* Ca3Al2O6 in I4/mmm, no. 139: DFT (PBEsol) directional harmonic mean hole mass ⟨1/m_h*⟩⁻¹ 1.011 m₀, G_VRH 74.94 GPa, E_VRH 191.6 GPa, single-crystal elastic constant C11 221.3 GPa, single-crystal elastic constant C12 167.8 GPa [measured: Ca3Al2O6 (Pa-3): Young's modulus 145 GPa]
* In2AlNSb2 in I-4m2, no. 119: PET-OMAD-S (machine-learned potential) (remark: doubtful: the cell is unstable against strain in DFT) single-crystal elastic constant C44 30.07 GPa, Poisson's ratio (Voigt–Reuss–Hill average) 0.336, empirically predicted hardness H_V 3.527 GPa, polycrystalline longitudinal sound velocity 4.098 km/s, speed of sound (shear waves, polycrystal) 2.035 km/s, Debye temperature derived from elastic moduli 231.8 K